Simulation summary

compound; space group; case; functional; V/N [Å³ per atom]
SnZn3O4; P3m1; P = 4 GPa; DFT-PBEsol; 12.8